YScSb2 (space group P-3m1) by MACE-MPA-0 (machine-learned potential) -> bulk elastic modulus 55 GPa